DFT results

Formula; Symmetry; Case; Method; Remark; Formation energy from the elements [eV/atom]
GeGaSbSe; P3m1, no. 156; -; HSE06+D3(BJ); -; -0.24
Ni₄Zr₃Sb₂As₂; I4̄2m, no. 121; -; AM05; doubtful: it includes the strain energy of another functional's geometry; -0.63
Zn₂Pt₄Sc₃; C2/m, no. 12; -; r2SCAN+rVV10; -; -1.05
Mo₂ZrS₈; C2/m, no. 12; -; r2SCAN+rVV10; -; -0.69
Al₂NiIr₂MnNb₂; P4̄m2, no. 115; -; BLYP; doubtful: it includes the strain energy of another functional's geometry; -0.55
PtSnVSe₆; Cm, no. 8; spins ferromagnetic; LDA; doubtful: it includes the strain energy of another functional's geometry; -0.36
Pd₉Cr₂Ti; P4/mmm, no. 123; -; r2SCAN; -; -0.32
SnAuZr₆; Pm3̄, no. 200; -; r2SCAN+rVV10; -; -0.43
SrReF6; R-3; -; LDA; doubtful: it includes the strain energy of another functional's geometry; -2.87
Ag₂BaSi; R3m, no. 160; -; HSE06; -; -0.15
Ca2LaPt2PdGe3; Amm2; -; PBEsol; -; -0.85
PdCu5P; P4/mmm; -; PBEsol; -; -0.05
HgCd₂Mg₃Se₆; P3m1, no. 156; -; HSE06; -; -1.01
Sn₂Rh; Fm3̄m, no. 225; -; PBEsol; -; -0.44
LuLaMgO₄; Aem2, no. 39; -; AM05; doubtful: it includes the strain energy of another functional's geometry; -3.18
TaHf₂B₆; P6/mmm, no. 191; -; WC; -; -0.95